ilmenite-type ZnSiO3 in R-3, rhombohedral; r2SCAN+rVV10 (remark: without LO-TO splitting); maximum zone-center phonon frequency (no LO-TO splitting) 799 cm-1
PSBr in Ama2, orthorhombic; r2SCAN+D4; mean atomic volume 29 A^3/atom
strontium scandium niobium oxide (Sr2ScNbO6) in P21/c, monoclinic; r2SCAN; density 5.19 g/cc; E_hull (compound itself excluded from the hull) -64 meV per atom; cohesive energy 6.53 eV/atom
Ti-Ta compound TiTa8 in I4/mmm, tetragonal; r2SCAN; heat of formation 0.0 eV/atom
NaSrTi2VSiO10 in C2; G₀W₀@r2SCAN; min. Eg^dir (G0W0, r2SCAN start) 5.05 eV; energy difference between the lowest direct and fundamental quasiparticle gaps (G₀W₀, r²SCAN starting point) 0.17 eV
HI in P-4, tetragonal; r2SCAN+D4; density 3.54 g/cc; vs experiment: HI (phase not stated): density 3.58 g/cm³ (corrected to 0 K)
alpha-MoHg2O4; HSE06; theoretical energy band gap 2.6 eV
calcium rhodium hydride (Ca2RhH6) in Fm-3m, cubic; r2SCAN; density 3.38 g/cc; E_hull (compound itself excluded from the hull) -7 meV per atom; cohesive energy 3.27 eV/atom; DOS at the Fermi level 0.15 per eV per atom
lithium calcium bismuth telluride (LiCaBiTe) in P4/nmm, tetragonal; r2SCAN+rVV10; density 5.82 g/cc; E_hull (compound itself excluded from the hull) 73 meV per atom; cohesive energy 3.33 eV/atom; DOS at the Fermi level 0.20 per eV per atom
LaMg2Ga2 in I4/mmm; r2SCAN; ρph(300 K) along the most conductive axis 20.12 micro-ohm cm; ratio of the largest to the smallest principal resistivity 1.60; Ziman resistivity ρe-ph at T = 77 K (r²SCAN) 4.03 micro-ohm cm; r2SCAN relative temperature coefficient of the electron-phonon resistivity, d(ln ρ)/dT, at room temperature 0.36 % per K; electron transport lifetime τtr at room temperature (Drude model, r2SCAN) 15.3 fs; ħω_p (r²SCAN) 3.73 eV
Sr-Au compound Sr5Au4 in P21/c, monoclinic, wavelength: 633, thickness: 10; PBEsol, for the best-conducting or the mean polarisation (remark: above a zero of ε1 at 2.89 eV that is too damped to count); Epl of the lowest plasmon mode (best-conducting or average polarization) 7.85 eV
sodium strontium mercury antimonide (Na2SrHgSb2) in Pmc21, orthorhombic, temperature: 300; r2SCAN; Γ_4ph/Γ_total of heat-carrying phonons at room temperature (r2SCAN, BTE) 18 %; Λ at κ_cum/κL = 0.5 (r2SCAN phonon BTE, 300 K) 7.0 nm
neodymium titanium oxide (Nd2Ti3O9) in P-3c1, trigonal; r2SCAN; mean atomic volume 12 A^3/atom
potassium copper manganese selenide (KCuMnSe2) in I-4m2, tetragonal; r2SCAN+rVV10; net magnetic moment μ 0.0 μB per atom
tetragonal Ta2Bi2PbO9; r2SCAN (remark: or more); maximum eigenvalue of the hole effective-mass tensor 50 m_0
SrGeF4 in P4/nmm; r2SCAN (remark: without LO-TO splitting); maximum zone-center phonon frequency (no LO-TO splitting) 531 cm-1